{"compound": "SrMn2Si2 (strontium manganese silicide)", "space_group": "I4/mmm, No. 139", "method": "DFT (r2SCAN)", "mean Bader charge (Sr) [e]": 1.35, "mean Bader charge (Mn) [e]": 0.43, "mean Bader charge (Si) [e]": -1.10}
{"compound": "Nb2Fe3Si (niobium iron silicide)", "space_group": "P63/mmc, No. 194", "method": "DFT (r2SCAN)", "mean Bader charge (Nb) [e]": 0.91, "mean Bader charge (Fe) [e]": -0.36, "mean Bader charge (Si) [e]": -0.74}
{"compound": "Sr2YAgSe4 (strontium yttrium silver selenide)", "space_group": "P2/m, No. 10", "method": "r2SCAN+rVV10", "mean Bader charge (Ag) [e]": 0.41, "mean Bader charge (Sr) [e]": 1.49, "mean Bader charge (Y) [e]": 1.98, "mean Bader charge (Se) [e]": -1.34}
{"compound": "Ta2CoIrSn2 intermetallic", "space_group": "Pm, No. 6", "method": "DFT (r2SCAN)", "mean Bader charge (Ta) [e]": 1.34, "mean Bader charge (Co) [e]": -1.08, "mean Bader charge (Ir) [e]": -1.89, "mean Bader charge (Sn) [e]": 0.15}
{"compound": "AgRuO4F", "space_group": "C2/m, No. 12", "method": "DFT (r2SCAN)", "mean Bader charge (Ag) [e]": 1.07, "mean Bader charge (Ru) [e]": 2.36, "mean Bader charge (O) [e]": -0.68, "mean Bader charge (F) [e]": -0.69}
{"compound": "C2H6N2S", "space_group": "P-1, No. 2", "method": "r2SCAN+rVV10", "mean Bader charge (C) [e]": 0.64, "mean Bader charge (H) [e]": 0.26, "mean Bader charge (N) [e]": -1.31, "mean Bader charge (S) [e]": -0.23}
{"compound": "Nb2AuSn intermetallic", "space_group": "P4/mmm, No. 123", "method": "DFT (r2SCAN)", "mean Bader charge (Nb) [e]": 0.74, "mean Bader charge (Au) [e]": -1.34, "mean Bader charge (Sn) [e]": -0.13}
{"compound": "Rb4Ac3ScS8 (rubidium actinium scandium sulfide)", "space_group": "R-3m, No. 166", "method": "r2SCAN+rVV10", "mean Bader charge (Rb) [e]": 0.80, "mean Bader charge (Sc) [e]": 1.92, "mean Bader charge (Ac) [e]": 2.05, "mean Bader charge (S) [e]": -1.41}